DFT results

| formula | space group | system | functional | remark | result |
|---|---|---|---|---|---|
| NbVN2 | Pmm2 | +1.5% biaxial strain in the (001) plane | PBEsol | - | lattice constant a 2.791 angstrom; lattice parameter b 2.881 angstrom; lattice parameter c 4.854 angstrom; calculated density 7.313 g/cm³; avg. NN distance rNN 2.128 angstrom; minimum distance from N to its nearest neighbors 2.098 angstrom |
| HfSiGe2 | P3m1 | - | LDA | doubtful: it includes the strain energy of another functional's geometry | E_f 0.39 eV per atom |
| thortveitite-type Y2Si2O7 | - | +1% uniaxial strain along [001] | r²SCAN | - | electron effective mass m* 0.54 mₑ |
| MoCrSb4 | P2 | - | PBE | - | minimum distance from Cr to its nearest neighbors 2.724 angstrom; maximum distance from Cr to its first-shell neighbors 2.754 angstrom |
| Ba3SnO4 | - | sheet, -1% uniaxial strain along a shortest lattice vector | HSE06@PBE | - | calculated minimum vertical band gap 1.404 eV |
| Co20Ga3C6 | Fm-3m | - | PBE | - | magnetization M 0.54 Bohr magnetons per atom |
| Cs3KRb2Cl3Br3 | Cmm2 | +2.4% biaxial strain in the (010) plane | PBE | - | strain energy 2.708 meV atom⁻¹; mean biaxial stress (tension positive) 0.509 GPa |
| 3R-MoSSe | R3m | - | PBE+D3(BJ) | - | calculated minimum vertical band gap 1.667 eV |